PBE run on Ni2Si (space group Fm-3m), (110) surface, 9.4 Å film finished: mean nearest-neighbour distance = 2.279 Å, film thickness measured between the outermost atomic centers = 7.640 Å, shortest interatomic distance d_min = 2.255 Å
PBEsol run on In3PAs2 (space group Imm2), (010) slab, thickness t = 19.2 Å finished: mean nearest-neighbour distance = 2.571 Å, film thickness measured between the outermost atomic centers = 17.53 Å, shortest interatomic distance d_min = 2.519 Å
PBE run on TiTaW2 (space group Cmm2), (010) surface, 6.9 Å film finished: mean nearest-neighbour distance = 2.722 Å, film thickness measured between the outermost atomic centers = 4.667 Å, shortest interatomic distance d_min = 2.700 Å
PBEsol run on NbVO4 (space group P-42_1m), (100) slab, thickness t = 4.7 Å finished: mean nearest-neighbour distance = 1.854 Å, film thickness measured between the outermost atomic centers = 4.461 Å, shortest interatomic distance d_min = 1.831 Å
PBE run on B2 CoGa (space group Pm-3m), (110) surface, 12.2 Å film finished: mean nearest-neighbour distance = 2.464 Å, film thickness measured between the outermost atomic centers = 10.62 Å, shortest interatomic distance d_min = 2.412 Å
PBE run on Al3PAs2 (space group P3m1), (11-20) slab, thickness t = 6.0 Å finished: mean nearest-neighbour distance = 2.409 Å, film thickness measured between the outermost atomic centers = 4.531 Å, shortest interatomic distance d_min = 2.335 Å
r2SCAN run on TiNiSi4 (space group P4/mmm), (101) surface, 9.5 Å film finished: mean nearest-neighbour distance = 2.362 Å, film thickness measured between the outermost atomic centers = 7.894 Å, shortest interatomic distance d_min = 2.304 Å
PBEsol run on SnGeSSe (space group Pmc2_1), (110) slab, thickness t = 11.7 Å finished: mean nearest-neighbour distance = 2.498 Å, film thickness measured between the outermost atomic centers = 10.21 Å, shortest interatomic distance d_min = 2.349 Å
PBE run on zinc-blende hafnium carbide (space group F-43m), (110) slab, thickness t = 5.4 Å finished: mean nearest-neighbour distance = 2.118 Å, film thickness measured between the outermost atomic centers = 3.424 Å, shortest interatomic distance d_min = 2.111 Å
r2SCAN run on AlInPSb (space group R3m), (11-20) slab, thickness t = 4.3 Å finished: mean nearest-neighbour distance = 2.433 Å, film thickness measured between the outermost atomic centers = 2.894 Å, shortest interatomic distance d_min = 2.314 Å
r2SCAN run on tetragonal ZrOS (space group P4/nmm), (100) surface, 3.6 Å film finished: mean nearest-neighbour distance = 2.265 Å, film thickness measured between the outermost atomic centers = 2.910 Å, shortest interatomic distance d_min = 2.105 Å
PBE+D3(BJ) run on BeSiCTe (space group R3m), two-dimensional structure, 1 layer thick finished: mean nearest-neighbour distance = 2.020 Å, separation of the outermost nuclei along the surface normal = 3.447 Å, lattice parameter a = 3.465 Å
r2SCAN run on hawleyite (cadmium sulphide), (110) slab, thickness t = 8.2 Å finished: mean nearest-neighbour distance = 2.488 Å, film thickness measured between the outermost atomic centers = 6.585 Å, shortest interatomic distance d_min = 2.472 Å
PBE+D3(BJ) run on AuGaS2 (space group R3m), sheet, 4 layers finished: mean nearest-neighbour distance = 2.358 Å, separation of the outermost nuclei along the surface normal = 22.13 Å, mean layer spacing = 6.263 Å
PBEsol run on TiNbRu4Al2 (space group R-3m), (11-20) surface, 10.7 Å film finished: mean nearest-neighbour distance = 2.563 Å, film thickness measured between the outermost atomic centers = 8.725 Å, shortest interatomic distance d_min = 2.502 Å
PBEsol run on LaAgF4 (space group R-3m), (11-20) surface, 4.1 Å film finished: mean nearest-neighbour distance = 2.205 Å, film thickness measured between the outermost atomic centers = 3.801 Å, shortest interatomic distance d_min = 2.078 Å
r2SCAN run on tetragonal zirconium trialuminide, (100) slab, thickness t = 10.0 Å finished: mean nearest-neighbour distance = 2.821 Å, film thickness measured between the outermost atomic centers = 8.352 Å, shortest interatomic distance d_min = 2.780 Å
PBEsol run on calcium magnesium silicide (space group Pnma), (001) slab, thickness t = 16.5 Å finished: mean nearest-neighbour distance = 2.787 Å, film thickness measured between the outermost atomic centers = 15.22 Å, shortest interatomic distance d_min = 2.651 Å
PBEsol run on inverse Heusler RuMn2Si (space group F-43m), (110) slab, thickness t = 4.0 Å finished: mean nearest-neighbour distance = 2.415 Å, film thickness measured between the outermost atomic centers = 2.424 Å, shortest interatomic distance d_min = 2.372 Å
PBEsol run on HZO (space group I-4m2), (100) slab, thickness t = 8.0 Å finished: mean nearest-neighbour distance = 1.989 Å, film thickness measured between the outermost atomic centers = 6.237 Å, shortest interatomic distance d_min = 1.931 Å
PBEsol run on niccolite (nickel arsenide), (11-20) slab, thickness t = 5.4 Å finished: mean nearest-neighbour distance = 2.327 Å, film thickness measured between the outermost atomic centers = 3.647 Å, shortest interatomic distance d_min = 2.291 Å
PBE run on BiSb3Se3Te3 (space group Cm), (010) slab, thickness t = 6.3 Å finished: mean nearest-neighbour distance = 2.721 Å, film thickness measured between the outermost atomic centers = 4.402 Å, shortest interatomic distance d_min = 2.463 Å
PBEsol run on MoWSi4 (space group P4/mmm), (101) slab, thickness t = 5.9 Å finished: mean nearest-neighbour distance = 2.528 Å, film thickness measured between the outermost atomic centers = 4.643 Å, shortest interatomic distance d_min = 2.512 Å
PBEsol run on PbCdS2 (space group R-3m), (11-20) surface, 4.0 Å film finished: mean nearest-neighbour distance = 2.538 Å, film thickness measured between the outermost atomic centers = 2.044 Å, shortest interatomic distance d_min = 2.499 Å
rVV10 run on CoSBr (space group Pmmn), sheet, 1 layer finished: mean nearest-neighbour distance = 2.318 Å, separation of the outermost nuclei along the surface normal = 5.492 Å, lattice parameter a = 3.425 Å, b-axis length = 4.453 Å
PBEsol run on SnCdPAs (space group R3m), (11-20) slab, thickness t = 8.5 Å finished: mean nearest-neighbour distance = 2.544 Å, film thickness measured between the outermost atomic centers = 7.540 Å, shortest interatomic distance d_min = 2.515 Å
PBEsol run on HfTiCN (space group R3m), (11-20) slab, thickness t = 6.3 Å finished: mean nearest-neighbour distance = 2.028 Å, film thickness measured between the outermost atomic centers = 4.694 Å, shortest interatomic distance d_min = 1.967 Å
rev-vdW-DF2 run on InB2N3 (space group R-3c), sheet, 3 layers finished: mean nearest-neighbour distance = 1.568 Å, separation of the outermost nuclei along the surface normal = 6.491 Å, mean layer spacing = 3.200 Å
PBE run on NiAs-type chromium antimonide, (11-20) slab, thickness t = 4.0 Å finished: mean nearest-neighbour distance = 2.706 Å, film thickness measured between the outermost atomic centers = 2.918 Å, shortest interatomic distance d_min = 2.706 Å
PBEsol run on PtGe4 (space group P4/nbm), (001) slab, thickness t = 9.7 Å finished: mean nearest-neighbour distance = 2.577 Å, film thickness measured between the outermost atomic centers = 7.477 Å, shortest interatomic distance d_min = 2.548 Å
PBEsol run on Al2PSb (space group R3m), (11-20) surface, 4.1 Å film finished: mean nearest-neighbour distance = 2.386 Å, film thickness measured between the outermost atomic centers = 2.989 Å, shortest interatomic distance d_min = 2.300 Å
PBEsol run on Ni2CaSi2 (space group I4/mmm), (100) slab, thickness t = 7.9 Å finished: mean nearest-neighbour distance = 2.377 Å, film thickness measured between the outermost atomic centers = 6.130 Å, shortest interatomic distance d_min = 2.213 Å